Computed values

| Formula | Space group | Case | Method | Surface formation energy [J m⁻²] |
|---|---|---|---|---|
| cubic CsCdBr3 | - | (100) facet | r²SCAN+rVV10 | 0.27 |
| Dy2MgSi2 | P4/mbm | (310) surface | r2SCAN meta-GGA | 1.44 |
| Bi4O4Se3 | Amm2 | (213) facet | r2SCAN meta-GGA | 0.39 |
| Ca3CuAg | P21/m | (101) surface | r2SCAN meta-GGA | 0.59 |
| CuCdAlTe3 | Cc | (13-3) surface | r2SCAN meta-GGA | 0.35 |
| Mg2Cu | Fddd | (112) surface | r2SCAN meta-GGA | 1.09 |
| MnFeAl4 | P4/mmm | (110) facet | r2SCAN meta-GGA | 1.47 |
| Pt2Al3 | P-3m1 | (0001) facet | r²SCAN+rVV10 | 1.82 |
| Rb16CuHg7F32 | Pmmm | (001) facet | r2SCAN meta-GGA | 0.21 |
| Cu3TaSe2S2 | Cmm2 | (001) facet | r2SCAN meta-GGA | 0.48 |
| Mg3Au6In | P21/m | (010) facet | DFT (PBEsol) | 0.87 |
| BaCa2In6O12 | P-6 | (0001) facet | r2SCAN meta-GGA | 1.75 |
| LaZnGe | P63/mmc | (11-28) facet | r2SCAN meta-GGA | 1.11 |
| AuAl16Ti7O40 | Fmm2 | (011) facet | r2SCAN meta-GGA | 1.04 |
| MnFe14Si | Cmmm | (011) facet | r2SCAN meta-GGA | 2.28 |
| Ti2SnO6 | P-31m | (21-31) facet | r²SCAN+rVV10 | 1.38 |